Simulation summary

iron cobalt boride FeCoB (Fmmm), (110) slab, 3.6 Å thick by DFT-PBEsol -> average DOS within approximately ±0.2 eV of the Fermi level 0.822 states/eV per atom, spin polarization near the Fermi level -44.32 %, largest single-site spin moment (m_max) 2.341 μ_B
intermetallic YTaGa6 (I4mm) by DFT-PBE -> atomic volume 17.9 Å3/atom
layered LiTiO2, substitutional Bi on the Ti site (Bi(Ti)), x_Bi = 25% by DFT-PBE -> average DOS within approximately ±0.4 eV of the Fermi level 0.480 states/eV per atom
Si2GeC (P-4m2) by revPBE -> atomic volume 15.8 Å3/atom
intermetallic Ti3TaAl8 (Cm), neutral N interstitial defect (N(i)), pure-element reservoirs, 24-atom supercell by PET-MAD-S 1.6 (machine-learned potential) -> formation enthalpy -1.06 eV
intermetallic HfRu, (110) surface slab, around 9 angstroms thick, outermost hafnium swapped out for titanium by DFT-PBEsol -> vacuum work function 4.13 eV
willemite-II Si3N4, neutral Si vacancy (V(Si)), 28-atom host supercell by PBE0 -> theoretical max. energy gap near EF 3.139 eV, theoretical E_gap (HOMO-LUMO) 2.169 eV, total spin moment ms of the cell 4 μ_B, largest single-site spin moment (m_max) 0.523 μ_B [experimental value: undoped Si3N4 (amorphous): band gap = 5.0 eV (298 K)]
HInO2 (Pmn2_1), (100) slab, 13.3 Å thick by DFT-PBE -> electron affinity χ 4.90 eV
zirconium oxide ZrO2 (Pnma), (001) slab, 14.5 Å thick by DFT-PBEsol -> surface formation energy 0.82 J/m^2 [experimental value: ZrO2 (monoclinic, P21/c): mean surface energy = 2.9 J/m² (surface enthalpy, hydrated surface, averaged over facets, calorimetry on nanoparticles)]
Hf3Zr2S10 (C2/m), sheet, 1 layer by PBE+D3(BJ) -> mean nearest-neighbour (NN) spacing 2.548 Å, out-of-plane distance between the outermost atoms 2.931 Å, unit-cell edge length a 3.631 Å, b-axis lattice constant 31.40 Å
silver rhodium oxide AgRhO2 (P6_3/mmc), (10-10) slab, 5.3 Å thick by DFT-PBEsol -> E_vac − E_VBM 4.81 eV
HfSnSi2O8 (I-4m2), substitutional Ga on the Si site (Ga(Si)) (site 1 of 2), 1-in-6 replacement by DFT (LDA) -> theoretical max. energy gap near EF 2.483 eV, theoretical E_gap (HOMO-LUMO) 0.000 eV
lanthanum aluminum telluride LaAlTe3 (I-4m2), substitutional Ba on the La site (Ba(La)), 1-in-5 replacement by DFT (LDA) (remark: doubtful: it includes the strain energy of another functional's geometry) -> substitutional energy 0.97 eV
Co4Al3Fe (Im-3m), neutral Co-on-Al antisite, 32-atom cell, from the pure elements by DFT-r2SCAN -> formation enthalpy 0.92 eV
ordered In0.5Al0.5P0.5As0.5 (Pmm2), substitutional S on the As site (S(As)), x_S = 12.5% by DFT-PBE -> unit-cell edge length a 4.082 Å, b-axis lattice constant 4.117 Å, lattice parameter c 5.897 Å, mean distance between the dopant and its 4 nearest neighbours 2.567 Å, ΔV/V (per-atom volumes) -0.239 %
BN (P-6m2), atomically thin sheet, 2 ML by DFT (LDA) -> reciprocal of the direction-averaged inverse hole effective mass 1.331 m_0
Bi2InSbTe6 (Pm), atomically thin sheet, 2 ML by PBE+D3(BJ) (remark: doubtful) -> electron affinity χ 5.05 eV
yttrium indium nitride YIn2N3 (Immm), (001) slab, 14.9 Å thick by DFT-PBE -> surface formation energy 1.90 J/m^2
intermetallic RuAl (P2_13), (001) slab, 4.8 Å thick by DFT-PBEsol -> average DOS within approximately ±0.2 eV of the Fermi level 1.258 states/eV per atom
TiWAl6 (C2/m), neutral Ti-on-Al antisite (next to 8 Al, 1 Ti and 3 W), 24-atom cell, from the pure elements by PET-OMat-S (machine-learned potential) -> formation enthalpy 0.54 eV
wolframite-type InTaO4, (001) slab, 7.8 Å thick by DFT-r2SCAN -> surface formation energy 1.58 J/m^2
HfGeTe4 (Cmc21), (110) surface, 7.7 Å film by PET-MAD-S 1.6 (machine-learned potential) -> surface formation energy 0.60 J/m^2
hexagonal LiIO3, substitutional Si on the I site (Si(I)), 1-in-6 replacement by DFT-PBE -> unit-cell edge length a 5.443 Å, lattice parameter c 5.276 Å, mean distance between the dopant and its 3 nearest neighbours 1.585 Å, ΔV/V (per-atom volumes) -2.895 %
platinum lithium silver hydride PtLiAgH2 (C2/c) by DFT-PBE -> formation energy per atom -0.19 eV atom⁻¹
CdI2-type HfSe2, atomically thin sheet, 1L by HSE06@PBE -> electron affinity χ 4.61 eV
VCoCu (Imm2), (010) surface, 7.0 Å film by DFT-PBE (remark: doubtful: it includes the strain energy of another functional's geometry) -> surface formation energy 2.98 J/m^2
GaAlNP (P3m1) by SevenNet-l3i5 (machine-learned potential) -> lowest ω_opt(Γ) (< 0 if imaginary) 65.14 1/cm
intermetallic AuInSn2 (P-6m2) by DFT-PBEsol -> average DOS within approximately ±0.4 eV of the Fermi level 0.443 states/eV per atom
Au (Fm-3m) by EAM (force field) -> isotropic shear modulus μ (Hill approximation) 27.53 GPa, isotropic Young's modulus in the Voigt–Reuss–Hill (VRH) scheme 78.30 GPa, elastic stiffness constant C11 186.5 GPa, elastic stiffness constant C12 157.5 GPa, elastic stiffness constant C44 42.21 GPa [experimental value: shear modulus = 28.5 GPa (polycrystal, hard-drawn), Young's modulus = 78 GPa (isotropic), C11 = 192.3 GPa (single crystal, 300 K, adiabatic), C12 = 164.5 GPa (single crystal), C44 = 42 GPa (fcc)]
MoSi2-type Hf2Cu, (100) slab, 4.7 Å thick by DFT-PBEsol -> vacuum work function 3.67 eV
PbGe7 (Pmm2), neutral Pb-on-Ge antisite (site 4 of 5), 32-atom cell, Pb-rich by DFT-PBEsol -> formation enthalpy 0.83 eV
hafnium sulfide HfS2, atomically thin sheet by DFT-PBE -> E_vac − E_VBM 6.61 eV